At the r²SCAN level, Sc4Mn2Fe2Si3Ge in Pm (-3% biaxial strain in the (010) plane) shows a net magnetic moment of 0.93 μB per atom.
At the HSE06 level, Ag2AsOF5 in Imm2 shows a longest distance from F to its first shell of neighbours of 1.810 Å.